compound; symmetry; case; expt.; functional; remark; work function [eV]
Ca2AgGa; Amm2; (010) surface, 4.1 Å film; -; GGA-PBE; -; 1.64
cubic HfP (hafnium phosphide); Fm-3m, no. 225; (001) surface plane, film thickness 7.9 Å; -; DFT-LDA; -; 3.89
orthorhombic ordered W0.5Mo0.5Te2; Pmn2_1, no. 31; nanosheet, thickness 1 layer; -; GGA-PBE; -; 4.43
vulcanite CuTe; Pmmn; sheet, 4 layers; -; DFT-LDA; -; 4.80
WTe2 (tungsten ditelluride); -; I on the Te site (I_Te) in a sheet, doped with 12.5% iodine, biaxially strained in-plane by +2%; -; GGA-PBE; doubtful; 3.54
monoclinic HfS2TaTe2; P2/m, no. 10; nanosheet, N = 2 layers; -; GGA-PBE; -; 4.66
rhombohedral AlCu; R-3m, no. 166; (10-10) surface plane, film thickness 4.0 Å; -; revPBE; -; 4.16
MoAl12; Im-3; (001) surface, 3.8 Å film; -; GGA-PBE; -; 4.19
hcp Zn; P63/mmc; (0001) surface, 7.0 Å film; work function = 4.26 eV ((0001) face, photoelectric); GGA-PBE; -; 4.20
monoclinic As2BaNi2; C2/m, no. 12; (001) surface plane, film thickness 3.9 Å; -; GGA-PBE; -; 4.35
orthorhombic PdSSe; Pca2_1, no. 29; (100) surface plane, film thickness 5.7 Å; -; GGA-PBEsol; -; 4.95
orthorhombic NbPS; Immm, no. 71; (001) surface plane, film thickness 12.0 Å; -; DFT-LDA; -; 5.39
monoclinic AsNbPTa; Pc, no. 7; (010) surface plane, film thickness 9.6 Å; -; GGA-PBE; doubtful; 4.19
corundum-type rhodium(III) oxide; -; (0001) surface plane, film thickness 4.7 Å; -; WC; -; 5.22
orthorhombic AgAu2; Immm, no. 71; (010) surface plane, film thickness 6.1 Å; -; GGA-PBEsol; -; 4.98
orthorhombic CN2NbZr2; Imm2, no. 44; (010) surface plane, film thickness 9.0 Å; -; r²SCAN; -; 2.59
ordered TaSe1.25S0.75; -; nanosheet; -; r²SCAN; -; 5.66
rhombohedral STeW; R3m, no. 160; nanosheet, N = 2 layers; -; r2SCAN+D3(BJ); doubtful; 3.07
orthorhombic GeSiTi; F222, no. 22; (110) surface plane, film thickness 4.3 Å; -; GGA-PBE; -; 3.81
MgBC; P-6m2; (11-20) surface, 5.7 Å film; -; GGA-PBEsol; -; 3.37
orthorhombic ordered Mg0.5Zn0.5O; Cmmm, no. 65; (010) surface plane, film thickness 7.9 Å; -; GGA-PBEsol; -; 4.70
orthorhombic OsS2 (osmium disulfide); Pnnm, no. 58; (100) surface plane, film thickness 18.0 Å; -; r²SCAN; -; 4.94
hexagonal Pt2Si3; P6_3/mmc, no. 194; (0001) surface plane, film thickness 12.1 Å; -; GGA-PBE; -; 4.34
Sb (antimony); -; slab cut parallel to the (0001) plane, ≈11 Å thick, Sb → As substitution at the outermost Sb sites; -; GGA-PBE; -; 4.97